Calculated properties

Task: estimate the r2SCAN result for Ag3In2(PO4)3 (space group C2/c).
Answer: elastic constant (C11) 153 GPa, elastic constant (C12) 63.6 GPa, elastic constant (C13) 90.6 GPa, elastic constant (C22) 150 GPa, elastic constant (C23) 66.3 GPa and elastic constant (C33) 181 GPa

Q: What does r2SCAN give for SrGa (space group Pnma)?
A: The reflectance (450 nm) is 41 %, the reflectance (550 nm) is 49 %, the reflectance (633 nm) is 48 % and the reflectance (650 nm) is 47 %.

Task: estimate the r2SCAN result for RhB (space group Pnma).
Answer: resistivity times mean free path along worst axis 89.5 ×10⁻¹⁶ Ω m²

Task: estimate the r2SCAN result for LaYIr (space group C2/m).
Answer: energy of formation -0.68 eV per atom

Task: estimate the r2SCAN result for Y2Ir4Ga3Sn (space group P-4m2).
Answer: volume 18.7 Å³ per atom

Q: What does r2SCAN give for TaNb₂W (space group P2/m)?
A: The volume is 17.4 Å³ per atom.

Q: What does r2SCAN give for Sc3CuAl2 (space group P4/mmm)?
A: The volume is 18.6 Å³ per atom.

Task: estimate the r2SCAN result for Y₄CNS₂ (space group P2/m).
Answer: colour CIELAB (L*) 56, colour CIELAB (a*) -4, colour CIELAB (b*) 0.00 and colour CIELAB (C*) 4

Task: estimate the r2SCAN+rVV10 result for Y4SiSbSe2 (space group P2/m).
Answer: states at Fermi level with spin-orbit coupling 0.23 per eV per atom

Q: What does r2SCAN give for CrCo₃Ni₄ (space group I4/mmm)?
A: The width of hyperbolic range is 0.00 eV and the mean interband ε2 from 800 to 2500 nm is 61.

Task: estimate the r2SCAN result for the 121Sb nuclear gamma resonance (NGR) spectrum of Nb₅VSb₂ (space group P-4m2).
Answer: isomer shift against InSb (Sb) 3.32 mm/s, quadrupole coupling (Sb) -1.22 mm/s, field gradient Vzz (Sb) 2.78 ×10²¹ V/m² and field gradient's asymmetry (Sb) 0.17

Q: What does r2SCAN give for Sr₂Au₄SnGe₃ (space group P-4m2)?
A: The plasma frequency is 4.98 eV, the rms Fermi velocity is 7.77 ×10⁵ m/s, the resistivity times mean free path is 15.9 ×10⁻¹⁶ Ω m², the lowest plasma frequency is 4.33 eV, the highest plasma frequency is 5.27 eV and the resistivity times mean free path along best axis is 14.0 ×10⁻¹⁶ Ω m².